First-principles data

crystal & space group & case & method & remark & result \\
\hline
hydroxylated α-Al2O3(0001), with 15.3 bridging OH per nm² & - & C atom (in a molecule with no bond to the surface; bonded to 3 H and O; one of 3 alike) of intact adsorbed SiPh(OMe)3, coverage 0.73 per nm² & r2SCAN on r2SCAN+rVV10 geometries & - & Q$_{Bader}$ of C (ground state) 0.45 e; Bader charge of C with the core hole (hole charge included) -0.59 e; Bader electrons gained by the adsorbate upon core-hole creation (overestimates the charge transfer) 0.06; range (max − min) of C 1s shifts over like atoms in the initial-state approximation 0.23 eV \\
amorphous In-Ga-Zn-O (In:Ga:Zn = 3:2:1) & - & O atom (bonded to 2 In and 1 Ga at 1.81 to 2.22 Å), quenched structure 3, no defects & r²SCAN & such values missed their lab check; a learned potential made the glass; the sign means little, as η is near 1 & electric quadrupole coupling constant C_Q of the O-17 nucleus 5.04 MHz; asymmetry parameter η of the electric field gradient tensor 0.93 \\
HfZrO4 & Pc & Ag on Hf's site, net spin 1 μB at charge -2 and 0 μB at charge -3 & r²SCAN & the host also self-traps holes; from an extrapolated curve; such barriers missed their lab check, and real ones can be far lower & classical thermal barrier for hole capture from the 1D configuration-coordinate model, starting charge state -3 0.61 eV \\
vitreous ZnSnO$_3$ & - & reaction Sn-O + HF → Sn-F + H-O of one molecule with one Sn-O bond, for a representative 1.96 Å bond between the Sn under attack (bound to 5 O) and the leaving-group O (bound to 1 Sn and 2 Zn, at 110° and 112° to the bond) & r2SCAN+rVV10 & this method missed its lab check on reaction energies; a learned potential made the glass; other bonds change too; the search is unsure in glasses with a metal; the molecule falls apart with no barrier; the attacked bond doesn't fully break; includes a lasting rearrangement of the glass & product-state energy with the free molecule plus empty glass as the zero of energy (negative = more stable) -0.83 eV \\
monoclinic HfO2 & P21/c & C on O's site next to Sn on Hf's site, on the O site with 3 Hf neighbours at a mean 2.08 Å, net spin 0 μB at charge +2 and 1 μB at charge +1, in a metastable form at charge +1 & HISS & it has rearranged away from the named sites; one charge is never the lowest (negative U) & total mass-weighted distortion ΔQ (+2/+1) 4.11 amu^½ Å; largest atomic displacement between the +2 and +1 charge states 0.40 Å \\
hydroxylated wurtzite ZnO(0001), with 5.6 bridging OH per nm² & - & surface O atom (bonded to H and Zn, and to Zr of the adsorbate; donating an H bond to O; 0.6 Å above the adsorbate-free surface's top heavy atom) beside the adsorbed product of the step O-H* + ZrCp(NMe2)3 → O-Zr(C5H5)(NMe2)2* + HNMe2, coverage 0.92 per nm² & HSE06 ΔSCF on r2SCAN+rVV10 geometries & its lab check passed, but had no case like this; the slab has an unscreened polarization field; the slab's own field lowers the top's lines by roughly 0.2 eV against the substrate's; the product may have lower forms & O 1s binding energy (referenced to the vacuum level of the adsorbate-free surface, calibrated to one measured line) 533.68 eV; ΔE$_B$(O 1s) relative to the substrate line 0.56 eV \\
cation-codoped polar orthorhombic ZrO$_2$ containing Ga (3.12% of cation sites) and V (3.12% of cation sites) & - & stress-free, one Zr$_{30}$GaVO$_{64}$ SQS, homogeneous ferroelectric reversal along the tetragonal-mediated path & PBEsol & not checked against measurements & energy barrier for polarization reversal 20.1 meV per formula unit; E$_{reversed}$ − E$_{initial}$ (dopants fixed in place) 2.7 meV per formula unit; half of the polarisation reversal 2P_s along the c-axis 47.6 μC/cm² \\
S diffusion along the coincidence interface of Rh(111) with N-terminated wurtzite AlN(000-1) & - & 4:3 coincidence cell, rotation angle 30°, AlN strained by -0.1% and -0.1% & r²SCAN & this method missed its lab check; an idealized interface & excess energy of S on a substitutional site over the most favorable S configuration there 0.00 eV \\
bulk SiGe (F-43m) in which 3.12% of the silicon sites are occupied by manganese (impurity density 7.3×10²⁰ cm⁻³) & - & atomically ordered alloy, neutral dopants on a regular lattice, r2SCAN cell of the dopant-free crystal, SOC off & LAK on r2SCAN geometries & not checked against measurements; its carriers are neither clearly free nor bound; the valence band edge is ill-defined & doping-induced valence-band-edge shift ΔE$_v$ for the lowest split component (majority spin) -0.364 eV; majority-spin spectral weight of the lowest VBM sublevel 53 %; doping-induced shift of the second-lowest level of the split valence band edge (majority spin) 0.683 eV; majority-spin spectral weight of the second-lowest VBM sublevel 44 % \\
amorphous In-Zn oxide (In:Zn = 5:1) & - & O atom (bonded to 3 In; 3.10 Å from the defect) at interstitial H (charge -1; as a hydroxyl; nearest metals In at 2.6 Å, In at 2.7 Å, In at 2.7 Å, In at 3.0 Å and In at 3.1 Å) & r²SCAN & such values missed their lab check; a learned potential made the glass; it may ionize in a larger cell; metals trap two of the electrons, and in HSE06 such forms are almost never as stable as charge +1; includes a lasting rearrangement of the glass & electric quadrupole coupling constant C_Q of the O-17 nucleus 6.52 MHz; asymmetry parameter η of the electric field gradient tensor 0.32 \\
4H-SiC & - & nearest-neighbor V$_{\mathrm{Si}}$–C$_{\mathrm{Si}}$ pair, hk configuration on the Si sublattice, M = 2 μB (q = 0) and 3 μB (q = -1), metastable geometry in the 0 charge state & DD-r2SCAN & may be a broken-symmetry spin state; the spin is unsure & total mass-weighted distortion ΔQ (0/-1) 0.64 amu^½ Å; largest atomic displacement between the 0 and -1 charge states 0.07 Å \\
Ag atom dissolved interstitially in amorphous Ru$_{72}$B$_{28}$ & - & largest interstitial voids as initial sites, relaxed, arithmetic mean over sites & r²SCAN & a learned potential made the glass & Bader charge of Ag at the transition state of the easiest hop -0.04 e; volume of the Bader basin of Ag at the easiest hop's saddle 14.2 Å^3; local magnetic moment of Ag at the transition state of the lowest-barrier jump 0 μB; NN distance of Ag (saddle point, lowest-barrier hop) 2.38 Å \\
bare α-quartz SiO$_2$(0001) with surface bonds closed into ≡Si–O–Si≡ bridges & - & one impact of a neutral 50 eV Ar atom, incident along the normal, aimed at a point 0.1 Å from the highest Si atom, on a line that passes 1.57 Å from O at the top and 1.51 Å from O 0.1 Å below the top, slab at 0 K, depths below the host's highest atom, negative above it & r2SCAN molecular dynamics & one trajectory, not a mean & depth of the impinging particle after 44.2 fs of simulation time -0.93 Å; depth of the impinging particle after 63.8 fs of simulation time -1.57 Å; depth of the impinging particle after 81.6 fs of simulation time -2.16 Å \\
amorphous In-Ga-Zn-O (In:Ga:Zn = 2:3:1) & - & O atom (bonded to 1 In and 2 Ga at 1.88 to 2.23 Å), quenched structure 8, no defects & HSE06 on r2SCAN geometries & such values missed their lab check; a learned potential made the glass & electric quadrupole coupling constant C_Q of the O-17 nucleus 5.06 MHz \\
amorphous ternary oxide containing indium and gallium in a mole ratio of 3 to 1 & - & In atom (bonded to 6 O at 2.11 to 2.29 Å) (the higher in coupling of 2 such), quenched structure 5, no defects & r²SCAN & such values missed their lab check, which had only other elements; a learned potential made the glass; the sign means little, as η is near 1 & nuclear quadrupole interaction constant C_Q(¹¹⁵In) 151 MHz; asymmetry parameter η of the electric field gradient tensor 1 \\
reaction HI* → H* + I* on Ru/Si-terminated CsCl-type RuSi(110) precovered with 5.1 I per nm² & - & surface cell area 0.97 nm² & r2SCAN+rVV10//rev-vdW-DF2 & the same calculation in rev-vdW-DF2 missed its lab check on clean surfaces' barriers; the clean surface's value is doubtful & transition-state energy relative to that on the clean surface, both referenced to the gas phase 0.35 eV \\
adsorbate-free Si(001)-(2x1) & - & band of the rock of GeH2 bonded to Ge (mixed with the rock of GeH2 bonded to two Ge; one mode per cell) at the reacting site after the step Ge2H6(g) → Ge2H5* + H* (at neighbouring atoms of two dimers in one row (bare Si and bare Ge)), cell area 2.4 nm² & PBEsol & the product may have lower forms & harm. freq. 399 cm-1 \\
Sb_Si substitutional defect at the (103) symmetric [010]-tilt grain boundary in C11b MoSi$_2$ & - & areal solute density 1/0.99 nm⁻² & r²SCAN & not checked against measurements & free-surface minus interface segregation energy per solute atom (Rice-Wang, negative = embrittling), with the solute at its as-cleaved surface site -2.26 eV; ΔW$_{sep}$ per unit area, no solute redistribution after cleavage -0.37 J m-2; E$_{seg}$^FS (substitutional in bulk MoSi$_2$ → as-cleaved surface site, negative = bound) -2.31 eV \\
F outdiffusion at Ir(211) (stepped surface) & - & 4 F adatoms per cell (5.5 nm⁻²), the most weakly bound one resurfacing from its preferred site at most 2.15 Å deep to its preferred surface site while the rest remain adsorbed & RPBE + harmonic transition-state theory on rescaled rev-vdW-DF2 geometries and vibrations & not checked against measurements; a host atom moved far off its site; metastable, as a structure with a displaced host atom lies lower; the saddle leads to a state with a displaced host atom & log₁₀ rate constant (s⁻¹) at 200 °C 12.1; log₁₀ rate constant (s⁻¹) at 300 °C 12.2; log₁₀ rate constant (s⁻¹) at 400 °C 12.3 \\
zircon (ZrSiO$_4$) & - & Pt$_{\mathrm{i}}$ & r²SCAN & - & Q$_{Bader}$(Pt), q = -3 -1.15 e; Q$_{Bader}$(Pt), q = -4 -1.71 e \\
C-type Y$_2$O$_3$ & - & nearest-neighbor Hf$_{\mathrm{Y}}$–F$_{\mathrm{O}}$ pair, charge 0, on the Y site with 6 O at 2.25 to 2.33 Å, atom: O with 1 Hf at 2.07 Å and 3 Y at 2.33 to 2.40 Å, 2.1 Å from the defect & HSE06 ΔSCF on r2SCAN geometries & such values missed their lab check & E$_B$(O 1s) − E$_B$(O 1s, perfect crystal) 0.35 eV \\
amorphous ternary oxide containing indium and zinc in a mole ratio of 1 to 3 & - & O atom (bonded to 1 In and 3 Zn; 2.96 Å from the defect) at an O vacancy with one H 3.9 Å away (charge -1; as H on metal; the missing O was bonded to 1 In and 3 Zn; the metals nearest to the vacant site are Zn at 1.5 Å, Zn at 1.7 Å, Zn at 1.8 Å, Zn at 2.6 Å and Zn at 2.9 Å) & r²SCAN & such values missed their lab check; a learned potential made the glass; metals trap two of the electrons, and in HSE06 such forms are almost never as stable as charge +1; the sign means little, as η is near 1 & electric quadrupole coupling constant C_Q of the O-17 nucleus -1.50 MHz; asymmetry parameter η of the electric field gradient tensor 0.99 \\
Au(001) top electrode / P4mm BaTiO$_3$(001) / SrO-terminated SrRuO$_3$(001) bottom electrode stack under short-circuit conditions & - & 17 cation planes, TiO$_2$-terminated, cubic perovskite SrRuO$_3$ and fcc Au electrodes strained to the film, abrupt single-domain model, P down after spontaneous switching from P up & PBEsol with a finer k-mesh on r2SCAN+rVV10 geometries & the same calculation in HSE06 missed its lab check; sensitive to the k-mesh; a band edge is near the Fermi level in r2SCAN+rVV10, so carriers may spill into the film & electron Schottky barrier height with polarization pointing away from the interface 0.19 eV; electron barrier Φ$_e$ at the interface with positive bound polarization charge 0.03 eV; hole Schottky barrier height with polarization pointing away from the interface 1.64 eV; E$_F$ − E$_V$ at the interface that the polarisation points towards 1.79 eV \\
single Al atom adsorbed at the B step edge (triangular microfacet) of Os(0001) & - & - & transition-state theory on PBEsol with r2SCAN+rVV10's prefactor & the same calculation in r2SCAN+rVV10 missed its lab check on barriers & intralayer hop rate per path on the terrace, 25 °C 2.1e+08 s⁻¹; intralayer hop rate per path on the terrace, 100 °C 1.5e+09 s⁻¹; intralayer hop rate per path on the terrace, 250 °C 1.5e+10 s⁻¹; intralayer hop rate per path on the terrace, 400 °C 5.3e+10 s⁻¹ \\
the reaction H2* → 2 H* on Mo(110) precovered with 2.3 PhEt per nm² & - & 1.75 nm² cell, PhEt: ethylbenzene & harmonic transition-state theory on RPBE//rev-vdW-DF2 & any barrier to entering the layer is left out & log10 of the reactive sticking coefficient at 300 °C, neglecting site blocking by the layer -0.3 \\
isolated Sb adatom at a close-packed step edge of V(110) & - & - & PBEsol & not checked against measurements & ΔE$_{ads}$ at the bottom of the step, from the free atom (negative for exothermic adsorption) -5.602 eV \\
H-terminated Ge(100)-(2×1) with one H per dimer atom & - & reaction Ge-H* + AlCl3 → Ge-Cl* + AlHCl2 (ligand's swap with surface hydrogen), 1.28 nm² surface cell & r2SCAN+rVV10 & not checked against measurements & E$_a$ (relative to the adsorbed state) 0.83 eV; transition-state energy relative to the separated reactants -0.03 eV; reverse activation energy from the adsorbed products 0.30 eV; energetic span of the reaction path, desorption included (largest rise from any state to a later one) 1.60 eV \\
hexagonal AlTi$_2$N & P6$_3$/mmc & Ga$_{\mathrm{i}}$ & RPBE on r2SCAN geometries & not checked against measurements & solution energy of Ga relative to bulk Ga 1.73 eV \\
bare Au(111) & - & ordered monolayer of the amine C6H7N (R-NH2 → RNH2*, R = phenyl), 3.92 molecules per nm², 2 per cell & r2SCAN+rVV10 on rev-vdW-DF2 geometries & not checked against measurements; without the herringbone reconstruction & substrate work function before coating 5.30 eV \\
gaseous Sc(SH) & - & name: (sulfanyl)scandium & binary-encounter-Bethe (BEB) theory on G0W0 levels//ωB97X-D3(BJ) & not checked against measurements; a ground state's spin is unsure; spin-contaminated & electron-impact total ionization cross section (TICS) at 50 eV 10.1 Å²; electron-impact total ionization cross section (TICS) at 70 eV 9.89 Å²; electron-impact total ionization cross section (TICS) at 100 eV 9.12 Å²; electron-impact total ionization cross section (TICS) at 200 eV 6.76 Å²; electron-impact total ionization cross section (TICS) at 500 eV 3.79 Å²; electron-impact total ionization cross section (TICS) at 1000 eV 2.26 Å² \\
cubic TiN & Fm-3m & atomic chlorine adsorbed on the (100) surface, unreconstructed vicinal (501) surface, steps along [010], terrace width 10.5 Å, one Cl atom per 8.4 Å of step length & RPBE on rescaled PBEsol geometries & the same calculation in r2SCAN+rVV10 missed its lab check & energetic preference for the best step site over the best terrace site (positive for accumulation at steps) 0.74 eV; step energy change Δβ per unit length (Cl moved from terrace to step) -86 meV/Å; log10 of the step-to-terrace site occupancy ratio (most stable site of each, dilute Boltzmann estimate at 25 °C) 12.5; log10 of the step-to-terrace site occupancy ratio (most stable site of each, dilute Boltzmann estimate at 200 °C) 7.9; log10 of the step-to-terrace site occupancy ratio (most stable site of each, dilute Boltzmann estimate at 400 °C) 5.5 \\
tetragonal (P42/nmc) ZrO2 with Ga on 12.5% of the cation sites and compensating vacancies on 3.12% of the O sites & - & clamped to the polar phase's (001) plane at 0% biaxial strain, in its own lowest orientation, one quasi-random Zr28Ga4O62 cell & r2SCAN+rVV10 & the tetragonal cell is distorted, and is tetragonal only on average & mean bond length at Ga sites 1.905 Å; mean bond length at Zr sites 2.144 Å \\